HfCp(NMe2)3 adsorbed on hydroxylated monoclinic HfO2(-111), with 2.3 terminal OH, 2.3 bridging OH and 2.3 H2O per nm², molecular adsorption, coverage 0.76 nm⁻² by r2SCAN+rVV10 => deformation energy of the surface 0.24 eV, deformation energy of the adsorbate 0.12 eV, interaction energy of the deformed adsorbate and surface -1.43 eV, nonlocal dispersion term of the adsorption energy -0.69 eV
gaseous Ti(nPr)(NMe2)3 by PBE0-D3(BJ) => dipole moment 1.27 D, HOMO energy -6.07 eV, calculated HOMO-LUMO gap 5.65 eV, zero-point energy 886.0 kJ/mol, standard entropy at 298 K 606 J/(mol K), harmonic wavenumber of the strongest infrared band 2972 cm-1
the gas-phase dissociative ionization e⁻ + C5Me5 → C10H14⁺ (SMILES C=C1C(C)=C(C)C(C)=C1C) + H + 2 e⁻, parent molecule: pentamethylcyclopentadienyl radical by B2GP-PLYP-D3(BJ)//ωB97X-D3(BJ) (remark: not checked against measurements) => thermochemical threshold energy at 0 K 9.15 eV
the gas-phase dissociative ionization e⁻ + ZnEt(SH) → Zn(SH) + C2H5⁺ + 2 e⁻ by ωB97M-V//ωB97X-D3(BJ) (remark: not checked against measurements) => thermochemical threshold energy at 0 K 10.87 eV
bare (0001)-oriented ruthenium surface, surface Ru atom (bonded to 9 Ru, and to N and Mo of the adsorbate; 0.2 Å above the adsorbate-free surface's top heavy atom; one of 3 alike) beside intact adsorbed Mo(NMe2)4, surface coverage 0.99 nm⁻² by RPBE ΔSCF on r2SCAN+rVV10 geometries (remark: its lab check passed, but had no case like this) => core-level Ru 3d5/2 binding energy (from the Fermi level, calibrated to one measured line) 279.98 eV, core-level Ru 3d5/2 binding-energy shift (relative to the substrate's own line) -0.02 eV
a-Si₃N₄ slab terminated by NH₂ (4.3 nm⁻²) and NH (4.3 nm⁻²), reaction N-H* + Hf(MeCp)2Me(OMe) → N-Hf(MeCp)2Me* + MeOH (Hf(MeCp)2Me(OMe) = methoxo(methyl)bis(methylcyclopentadienyl)hafnium) at a full inhibitor layer of acetylacetone (enol) (bound by Hacac + NH2* → C5H7O2* + NH3; 3.4 per nm²), supercell area of 1.16 nm² by optB88-vdW//r2SCAN+rVV10 (remark: not checked against measurements; from a constrained structure, not a true saddle; its edge-sharing tetrahedra may be unusually reactive; one patch of a glass that a learned potential made; the slab has a lower form) => transition-state energy (relative to the separated reactants) 7.53 eV, activation barrier (from the adsorbed state) 8.55 eV, shift of the transition-state energy by the inhibitor (inhibited less uninhibited surface, each at its best site) 7.77 eV
interstitial C in a bcc Mo Σ27 (1 4̄ 1)/(1̄1 4̄ 5) asymmetric GB with 35.4° misorientation, 67 sites prescreened with a machine-learned potential, this one at rank 36 from the most stable, 0.79 solute atoms per square nanometre by PBEsol + Landauer transport (remark: the same calculation in r2SCAN missed its lab check on pure metals' clean boundaries) => specific resistance added to the clean boundary's 0.033 fΩ m², specific resistance 0.942 fΩ m², mean electron reflection probability (incident from the (1 -4 1) grain) 54.6 %, mean electron reflection probability (incident from the (-11 -4 5) grain) 53.9 %, Landauer conductance per area 0.5761 ×10¹⁵ S/m²
H-precovered 4H-SiC(0001̄) surface with bilayer steps, bare only where the reaction needs open sites, reaction GeH4(g) → GeH3* + H* (dissociative adsorption) at two neighbouring atoms of a step's edge (bare Si and bare Si), surface supercell of 2.62 nm² by transition-state theory on HSE06-D3(BJ)//r2SCAN+rVV10 (remark: r2SCAN+rVV10 missed its lab check on barriers; a barrierless path may exist; a spin crossing wasn't calculated; a structure isn't fully relaxed; its electronic state is in doubt) => log10 of the rate of crossing the barrier in s⁻¹ (from the gas at 1 Torr, per free site, 1100 °C) 4.4, log10 of the rate of crossing the barrier in s⁻¹ (from the gas at 1 Torr, per free site, 1350 °C) 4.3, log10 of the rate of crossing the barrier in s⁻¹ (from the gas at 1 Torr, per free site, 1600 °C) 4.3
gaseous WO(NMe2)4 by PBE0-D3(BJ) => dipole moment 3.13 D, HOMO energy -5.70 eV, calculated HOMO-LUMO gap 4.48 eV, zero-point energy 871.3 kJ/mol, standard entropy at 298 K 620 J/(mol K), harmonic wavenumber of the strongest infrared band 995 cm-1
few-layer MoSe₂ (N = 3) in the AbA CaC AbA configuration, anions in capital letters, lowest plane first, gate-doped equally from both sides, carrier distribution at 300 K, atoms not allowed to move by r2SCAN+rVV10 (remark: not checked against measurements) => share of the carriers on layer 1 from the bottom with 3×10¹³ holes per cm² 0.25, share of the carriers on layer 2 from the bottom with 3×10¹³ holes per cm² 0.49, share of the carriers on layer 3 from the bottom with 3×10¹³ holes per cm² 0.25, share of the carriers on layer 1 from the bottom with 1×10¹³ holes per cm² 0.23, share of the carriers on layer 2 from the bottom with 1×10¹³ holes per cm² 0.54, share of the carriers on layer 3 from the bottom with 1×10¹³ holes per cm² 0.23
SiCl₃F adsorbed on the Si-terminated NiSi₂(111) surface by optB88-vdW//rev-vdW-DF2 (remark: the same calculation in rev-vdW-DF2 missed its lab check) => adsorption energy (negative if bound) -0.50 eV, formation energy (against HF(g), SiH4(g), HCl(g) and H2(g)) -4.26 eV
electron-impact dissociative attachment of PtBr₃ gas forming PtBr₂ and Br⁻ by PBE0-D3(BJ)//ωB97X-D3(BJ) (remark: not checked against measurements) => thermochemical threshold energy at 0 K -1.63 eV